Calculated properties

monoclinic NaZnAsS₃ in P2₁/m, No. 11 | r²SCAN+rVV10 | effective mass of electrons: 0.43 mₑ
monoclinic CsCr₃S₅ in C2/m, No. 12 | DFT (r2SCAN) | effective mass of electrons: 1.50 mₑ
KNaPdH4 in I-4m2 | DFT (r2SCAN) | effective mass of electrons: 0.66 mₑ
monoclinic Ga₇BN₈ in Cm, No. 8 | DFT (r2SCAN) | effective mass of electrons: 0.24 mₑ
NiTc2O8 in C2/m | r²SCAN+U+rVV10 | effective mass of electrons: 4.60 mₑ
cubic Ba₂BiInO₆ in Fm3̄m, No. 225 | HSE06 + SOC | effective mass of electrons: 0.15 mₑ
rhombohedral Mg₃AsN in R3̄c, No. 167 | DFT (r2SCAN) | effective mass of electrons: 0.33 mₑ
RbHC4O4Cl6 in C2/c | r²SCAN+rVV10 | effective mass of electrons: 3.20 mₑ